GaBNAs [P-6m2], under uniaxial strain of +1% in the [11-20] direction
functional: PBE+D3(BJ)
mean transverse strain: -0.254 %

Mg2Co3Ni3C2 [Pmmm]
functional: MACE-MPA-0 (machine-learned potential)
remark: without LO-TO splitting
top optical phonon: 529 cm-1

cesium silver indium chloride double perovskite, at 2 GPa
functional: PBE
remark: doubtful
static permittivity: 9

NbW6 [C2/m], under biaxial strain of +3% in the (001) plane
functional: PW91
density of states within about 0.2 eV of the Fermi level: 0.391 states/eV per atom